formula; symmetry; case; functional; result
shandite-type Pb2Co3S2; -; aluminum at the lead position (AlPb) (8-fold site), with 12.5% aluminum; PBEsol; "electronic density of states near the Fermi level (within about 0.4 eV) 0.684 states/eV per atom; electron spin polarization in an energy window around EF 2.90 %; total spin magnetic moment of the cell 2.176 μ_B; largest on-site spin moment 0.191 μ_B"
orthorhombic TiZr2N3; Immm; -; PBE; "electronic density of states near the Fermi level (within about 0.4 eV) 0.404 states/eV per atom; intraband plasma frequency ωp (isotropic average) 7.391 eV; (ρλ)_avg over directions 7.130 10⁻¹⁶ Ω m²; mixing energy relative to ZrN and TiN in the Fm-3m structure 48.02 meV per atom"
TaMo3S8; P-6m2; -; PBEsol; electronic density of states near the Fermi level (within about 0.4 eV) 0.172 states/eV per atom
TaNb3As2P2; Pmm2; -; PBEsol; electronic density of states near the Fermi level (within about 0.4 eV) 0.254 states/eV per atom